Simulation summary

- hexagonal SiC (space group P6₃mc, hexagonal), substitutional Se on the Si site at the (6,2) double Shockley stacking fault on the (0001) plane, 4H polytype, Zhdanov numbers counted towards the Si face, charge 0: PBEsol on rescaled r²SCAN geometries (VASP) (remark: not checked against measurements; a lower structure may be missing) segregation energy E_seg from a cubic site in the bulk to the site nearest the stacking-fault plane (negative values indicate attraction) 0.053 eV, segregation energy (on the site near the fault that is lowest in r2SCAN, but not in this method, negative if bound, from the bulk's cubic site) 0.069 eV